Computed values

formula  space group  case  method  remark  result
substitutional nitrogen impurity (N_O) in an amorphous oxide of Ga and Zn in the atomic ratio 5:1  -  relative to half a molecule each of N2 and O2, electron chemical potential at the CBM, O site with original nearest neighbours Ga at 1.90, 1.92 Å and Zn at 2.01, 2.12 Å  DD-PBE0  a learned potential made the glass; not checked against measurements, and a related check on crystals missed; a single hole may be bound too weakly; one site in one model  formation energy (charge 0) 4.95 eV
AlF2 adsorbate on Rh(111)  -  -  rev-vdW-DF2  this method missed its lab check  formation energy (against Al(s), HF(g) and H2(g)) -4.05 eV
CN* on O-precovered Ru(0001), 9.8 O nm⁻²  -  1.02 nm² surface supercell  r²SCAN+rVV10//rev-vdW-DF2  the same calculation in rev-vdW-DF2 missed its lab check on clean surfaces  formation energy (against CH4(g), NH3(g) and H2(g)) 2.89 eV; change in adsorption energy from the clean surface (positive if weaker) 1.08 eV
O interstitial in amorphous In-Ga-Zn-O (In:Ga:Zn = 1:3:2)  -  at a site where it rests at charge 0 as a peroxide ion, with O bonded to Ga at 1.96 Å, Zn at 2.13 Å, and O bonded to Ga at 1.94 Å, Ga at 2.19 Å, Fermi level at the conduction band minimum, against ½O2  HISS  a learned potential made the glass; not checked against measurements, and a related check on crystals missed; a single hole may be bound too weakly; one site in one model  formation energy (charge -1) -0.23 eV
Al(CH3CH(CH2)CH3)(ads) on RhAl(110) terminated by a mixed Al/Rh layer  -  -  RPBE//rev-vdW-DF2  the same calculation in rev-vdW-DF2 missed its lab check  formation energy (against Al(s), CH4(g) and H2(g)) 1.92 eV
Mo2N(001) slab (β phase, Mo/N termination) with C2H5 adsorbed  -  -  rev-vdW-DF2  this method missed its lab check  formation energy (against CH4(g) and H2(g)) 0.75 eV
C2H5 adsorbed on Si-terminated C49-TiSi2(021) (axes a < c < b)  -  -  optB88-vdW//rev-vdW-DF2  the same calculation in rev-vdW-DF2 missed its lab check  formation energy (against CH4(g) and H2(g)) 0.39 eV
F interstitial in amorphous In-Ga-Zn-O (In:Ga:Zn = 2:3:1)  -  fluoride site at q = -1, bond lengths F–Zn 2.14 Å, F–In 2.20 and 2.29 Å, Fermi level at the CBM, relative to ½F2  r2SCAN meta-GGA  a learned potential made the glass; not checked against measurements; one site in one model  formation energy (charge -1) -3.45 eV
adsorbed Al(CH2CHCH2) on Al/Co-terminated CoAl(110)  -  -  r²SCAN+rVV10//rev-vdW-DF2  the same calculation in rev-vdW-DF2 missed its lab check; the slab's lower magnetic state isn't used  formation energy (against Al(s), CH4(g) and H2(g)) 1.30 eV
adsorbed P2 on Al/Sc-terminated Al3Sc(111)  -  -  optB88-vdW//rev-vdW-DF2  the same calculation in rev-vdW-DF2 missed its lab check  formation energy (against PH3(g) and H2(g)) -1.98 eV
H_i near the a-Al2O3/a-InGa3Zn2O8 interface  -  site in a-Al2O3 at 5.7 Å from interface no. 2, bound to 1 O in the +1 state and to 2 Al in the -1 state, Fermi energy at the a-InGa3Zn2O8 valence band edge, vs. H2 molecules  HISS  one site in one model; its depth differs with its charge; not checked against measurements  formation energy (charge -1) 5.30 eV
adsorbed CH2CHCH on Co/Si-terminated CoSi2(110)  -  -  rev-vdW-DF2  this method missed its lab check  formation energy (against CH4(g) and H2(g)) 2.23 eV
SiI2CH2CHCH2 on δ-Ni2Si(100), Ni-terminated, in the b < a < c axis setting  -  -  rev-vdW-DF2  this method missed its lab check  formation energy (against CH4(g), SiH4(g), HI(g) and H2(g)) -1.96 eV
interstitial H near the interface of pseudomorphic Al0.5Ga0.5N on GaN(0001)  -  5.3 Å into the GaN from interface 1, the Ga face, (0001), of GaN against Al0.5Ga0.5N, bonded to 1 N at charge +1, bonded to 3 Ga at charge -1, Fermi level at the VBM of GaN, against H2 molecules  HISS  one site in one model; not checked against measurements  formation energy (charge +1) -1.21 eV; formation energy (charge 0) 3.13 eV; formation energy (charge -1) 5.56 eV
CH3NHCH adsorbate on Ir(111)  -  -  optB88-vdW//rev-vdW-DF2  the same calculation in rev-vdW-DF2 missed its lab check  formation energy (against CH4(g), NH3(g) and H2(g)) 0.95 eV
adsorbed TiHBr3 on the Al-terminated γ-TiAl(110) surface  -  -  r²SCAN+rVV10//rev-vdW-DF2  the same calculation in rev-vdW-DF2 missed its lab check; the slab's lower magnetic state isn't used  formation energy (against Ti(s), HBr(g) and H2(g)) -6.52 eV
interstitial Cl in amorphous In-Ga-Zn oxide (In:Ga:Zn = 3:2:1)  -  at a site where it rests at charge -1 as a chloride ion, with Cl bonded to In at 2.66 Å, In at 2.75 Å, Fermi level at the conduction band minimum, against ½Cl2  HSE06 hybrid DFT  a learned potential made the glass; not checked against measurements; one site in one model; includes a lasting rearrangement of the glass  formation energy (charge -1) 0.13 eV
CH3NH adsorbed on Si-terminated MnP-type RhSi(011) (axes b < a < c)  -  -  optB88-vdW//rev-vdW-DF2  the same calculation in rev-vdW-DF2 missed its lab check  formation energy (against CH4(g), NH3(g) and H2(g)) -0.12 eV
C1 Ti1  Fm-3m, no. 225  neutral carbon monovacancy, element-rich limits at μ_i = μ_i(pure element) or where a vacancy formation energy reaches zero, other compounds neglected  optB86b-vdW on r²SCAN geometries  not checked against measurements  formation energy (Ti-rich) 0.00 eV; formation energy (C-rich) 0.86 eV
CH3CH2CH adsorbed on the Si-terminated (112) surface of tetragonal MoSi2  -  -  r²SCAN+rVV10//rev-vdW-DF2  the same calculation in rev-vdW-DF2 missed its lab check  formation energy (against CH4(g) and H2(g)) 1.89 eV
SiH3SiH2 adsorbate on Mo(321)  -  -  RPBE//rev-vdW-DF2  the same calculation in rev-vdW-DF2 missed its lab check; an adsorbate has partly split; some starts fell apart, so it may be short-lived  formation energy (against SiH4(g) and H2(g)) -2.48 eV
interstitial F in non-crystalline Ga2O3  -  site occupied as fluoride at defect charge -1, F shared by two Ga cations 1.86 and 2.23 Å away, electron chemical potential at the CBM, ½F2 reference state  HISS  a learned potential made the glass; not checked against measurements; one site in one model  formation energy (charge -1) -3.98 eV
CH3CHCH2N(CH3)CH3 adsorbed on Al-terminated θ-CuAl2(001)  -  -  optB88-vdW//rev-vdW-DF2  the same calculation in rev-vdW-DF2 missed its lab check  formation energy (against CH4(g), NH3(g) and H2(g)) 2.76 eV
Ni(tmeda)Cl adsorbed on Al/Ni-terminated NiAl(110)  -  tmeda: tetramethylethylenediamine  r²SCAN+rVV10//rev-vdW-DF2  the same calculation in rev-vdW-DF2 missed its lab check; some starts fell apart, so it may be short-lived  formation energy (against Ni(s), CH4(g), NH3(g), HCl(g) and H2(g)) 4.11 eV